First-principles data

PET-MAD-S 1.6 (machine-learned potential) run on Ru4Pt3 in I4/mmm finished: bulk modulus = 265 GPa
PBEsol+D3 run on ordered Ba0.5Sr0.5Po in P4/mmm finished: bulk modulus = 35 GPa